Calculated properties

Crystal  Case  Method  Remark  Algebraically smaller principal strain of the electrode made commensurate with the film (compression negative) [%]  Highest eigenvalue of the in-plane strain tensor of the electrode matched to the film (tension positive) [%]
shorted MIM capacitor with W(110) electrodes and a tetragonal (P42/nmc) HfO2(100) dielectric  8 cation planes thick, clamped to the polar phase's lattice, pseudocubic indices, fourfold axis in the plane along the polar phase's long axis, bcc W strained to fit the film, abrupt single-domain model  r2SCAN+rVV10  not checked against measurements  -0.1  1.7
wurtzite-type GaN(0001) capacitor with N-terminated HfN(111) electrodes at zero bias  8 cation planes thick, rock-salt HfN strained to fit the film, abrupt single-domain model  r2SCAN+rVV10  not checked against measurements  -0.3  -0.3
polar tetragonal (P4mm) BaTiO3(001) slab between the (001) faces of two short-circuited platinum electrodes  17 cation planes thick, ending in BaO, at -1% biaxial strain, fcc Pt strained to fit the film, abrupt single-domain model  r2SCAN+rVV10  not checked against measurements  -0.2  -0.2
(0001)-oriented wurtzite Al0.67Sc0.33N between shorted (111)-oriented platinum electrodes  8 cation planes thick, ordered alloy with zigzag chains of the rarer cation, at +2% biaxial strain, fcc Pt strained to fit the film, abrupt single-domain model  r2SCAN+rVV10  not checked against measurements  3.3  3.8
a shorted capacitor of tetragonal (P4mm) PbZr0.5Ti0.5O3 (001) between NiO2-ended LaNiO3(001) electrodes  17 cation planes thick, ending in PbO, ordered alloy, cubic perovskite LaNiO3 strained to fit the film, abrupt single-domain model  r2SCAN+rVV10  not checked against measurements  5.1  5.1
shorted Hf0.5Zr0.5O2-based FeCAP (Pca21 phase, (111) orientation) with Cr(111) electrodes  6 cation planes thick, ordered alloy, bcc Cr strained to fit the film, abrupt single-domain model, polarization counted from cubic fluorite  r2SCAN+rVV10  not checked against measurements  3.3  6.0
FE HfO2 (orthorhombic, Pca21, (001) orientation) contacted on both sides by TaN(001) electrodes shorted together  8 cation planes thick, rock-salt TaN strained to fit the film, abrupt single-domain model, polarization counted from cubic fluorite  r2SCAN+rVV10  not checked against measurements  2.2  6.4
zero-bias junction of FE Hf0.5Zr0.5O2(001) (Pca2_1) with Ti-terminated TiC(111) on both sides  8 cation planes thick, ordered alloy, rock-salt TiC strained to fit the film, abrupt single-domain model, polarization counted from cubic fluorite  r2SCAN+rVV10  not checked against measurements  -1.1  -0.8